Computed values

| Crystal | Case | Theory | Remark | Initial-state In 1s core-level shift (CLS) from the mean In binding energy in the defect-free film [eV] | Initial-state ΔBE(In 1s) vs. the same atom without the defect [eV] |
|---|---|---|---|---|---|
| a-InZnO (In:Zn = 5:1) | In atom (bonded to 5 O; 2.57 Å from the defect) at an O vacancy (charge +2; the missing O was bonded to 3 In and 1 Zn; nearest metals Zn at 2.1 Å, In at 2.4 Å, In at 2.5 Å, In at 2.6 Å and In at 3.1 Å) | r²SCAN | not checked against measurements; a learned potential made the glass; without the cell's charged background, about 0.2 eV higher per unit of positive charge; with the core hole its sign may differ | 0.07 | -0.21 |
| amorphous InGaZnO_x (In/Ga/Zn molar ratio 3/2/1) | In atom (bonded to 5 O; to 6 O without the defect; 3.89 Å from the defect) at an O vacancy with one H 2.8 Å away (charge -1; as H on metal; the missing O was bonded to 4 In; the metals nearest to the vacant site are In at 1.7 Å, In at 2.0 Å, In at 2.2 Å, In at 2.4 Å and Ga at 3.4 Å) | r²SCAN | not checked against measurements; a learned potential made the glass; it may ionize in a larger cell; metals trap two of the electrons, and in HSE06 such forms are almost never as stable as charge +1; without the cell's charged background, about 0.2 eV higher per unit of positive charge; with the core hole its sign may differ | -0.19 | 0.01 |